Calculated properties

DFT (r2SCAN) gives Cd2PaPuO8 (Cmmm) a magnitude of the spin contribution to the plutonium magnetic moment in the presence of SOC of 1.01 Bohr magnetons.

DFT (r2SCAN) gives WFe4Al (F-43m, #216) a magnitude of the spin contribution to the tungsten magnetic moment in the presence of SOC of 0.67 Bohr magnetons, a magnitude of the spin contribution to the iron magnetic moment in the presence of SOC of 2.42 Bohr magnetons and a total spin magnetic moment with spin-orbit coupling of 8.43 μB per formula unit.